Calculated properties

SrIr2 (P6_3/mmc) by r2SCAN => width of the hyperbolic region 0.00 eV, absorptive part ε2 of the interband dielectric function averaged from 800 to 2500 nm 42
Lu4Zr3O12 (P-1) by r2SCAN => mean Lu Bader volume 11.7 Å³, mean Zr Bader volume 10.3 Å³, mean O Bader volume 13.7 Å³
Ca2AgZnN (P2_1/m) by r2SCAN (remark: metallic, and in good metals electrons carry most of the heat) => B/G 2.61, vl 4.17 km/s, transverse speed of sound 2.10 km/s, average speed of sound 2.36 km/s, T_Debye 259 K, minimum lattice thermal conductivity κ_min 0.64 W/m-K
Rb3K3CrI8 (C2/m) by r2SCAN+U+rVV10 => magnetic moment at the Cr site 3.79 μB